formula & symmetry & case & functional & remark & result \\
\hline
ZnGa2Se2S2 & C2, No. 5 & - & r²SCAN & - & polaron-renormalised hole mass 0.73 m₀ \\
Ca2Au2Sn & P4/mbm & - & r²SCAN & - & V_zz at the Au nucleus 27.7 ×10²¹ V/m²; electric field gradient asymmetry η at the gold nucleus 0.10 \\
Tl2MnCrS4 & Fddd, No. 70 & - & r²SCAN & - & Θ_CW -106 K; spin-wave bandwidth 85 meV \\
Cr3Mn & P4/mmm & - & r²SCAN & may be wrong, to judge by measurements & Curie transition temperature 2770 K; molecular-field ordering temperature 3850 K; Θ_CW -5500 K; spin-wave bandwidth 806 meV; quadratic spin-wave dispersion coefficient 9060 meV Å²; exchange stiffness A 61 pJ/m \\
La8Ir3Au3N & R-3m, No. 166 & - & r²SCAN & - & magnitude of e²qQ/h at the Au site 96.2 MHz; frequency of the uppermost Au NQR line 54.4 MHz \\
AgSe2O5 & C2/c, No. 15 & - & r²SCAN+rVV10 shifted to the HSE06 gap & - & real part of the complex refractive index at 589 nm 1.85 \\
NiPtAl2 & P4/mmm, No. 123 & - & r²SCAN & - & V_zz at the Pt nucleus 12.4 ×10²¹ V/m²; electric field gradient asymmetry η at the platinum nucleus 0.00 \\
Fm-3m Cu(110) on I23 Bi12SiO20(110) & - & - & r²SCAN+rVV10 with HSE06 band edges & this method failed a lab check: a barrier's change between two metals on one substrate & electron Schottky barrier 0.98 eV \\
PbB5O7F3 & Cmc21 & at 300 K & r²SCAN & - & a-axis κ_ph within one 100 nm crystallite 1.7 W/(m K); lattice contribution to the thermal conductivity along b within one grain of size 100 nm 0.61 W/(m K) \\
CaFePdGe2 & I-4m2, No. 119 & - & r²SCAN & - & Θ_CW -216 K \\
Ba3Pd3Au2 & Cmcm, No. 63 & - & r²SCAN & - & V_zz at the Au nucleus 31.5 ×10²¹ V/m²; electric field gradient asymmetry η at the gold nucleus 0.12; magnitude of e²qQ/h at the Au site 416 MHz; frequency of the uppermost Au NQR line 209 MHz \\
SrBi2Nb2O9 & Cmc2_1, No. 36 & O-site vacancy, 4a (0, 0.3, 0.46) & r²SCAN with HSE06 band edges & further charges may be stable & charge-state transition level (1+/2+) under the CBM 0.26 eV \\
HgxMg1−xS (x = 0.4375)–Al0.1875Ga0.8125P0.5625Sb0.4375 heterointerface (substrate: Hg0.4375Mg0.5625S(110)) & - & - & HSE06 + SOC & this method failed a lab check: barrier for electrons & conduction band step from Hg0.4375Mg0.5625S to Al0.1875Ga0.8125P0.5625Sb0.4375 0.885 eV \\
InxGa1−xSb (x = 0.25)–In0.75Al0.25As0.6875Sb0.3125 heterointerface (substrate: InP0.75Sb0.25(110)) & - & - & HSE06 + SOC & - & computed bandgap of In0.25Ga0.75Sb 0.429 eV \\
Ba3PS & P2_1/m, No. 11 & - & HSE06 & - & computed E_g (direct) 0.81 eV \\
Si channel with an a-Sc0.9Zr0.1O1.55 dielectric & - & - & r²SCAN & a learned potential made the glass; this method failed its lab check & mass density of the insulator 3.889 g/cm^3; insulator ε_∞ 4.226 \\